At the RPBE on rescaled r2SCAN geometries level, interstitial boron in Ti2N [P4_2/mnm] (p(B2H6) = p(H2) = 1 bar, assuming no compound formation) (remark: not checked against measurements) shows a log₁₀ solubility of B (B/host atomic ratio) at 100 °C of -2.3.
According to r2SCAN+rVV10 on rescaled r2SCAN geometries, interstitial boron in MoN [Pnma] (B_N plus the kicked-out N atom, p_B2H6 = p_H2 = 1 bar, competing compounds not considered) (remark: not checked against measurements; the defect's cell may have distorted, which slightly raises its energy) has a log₁₀ solubility of B (B/host atomic ratio) at 100 °C of -40.3, a log₁₀ solubility of B (B/host atomic ratio) at 400 °C of -20.0 and a log₁₀ solubility of B (B/host atomic ratio) at 800 °C of -10.5.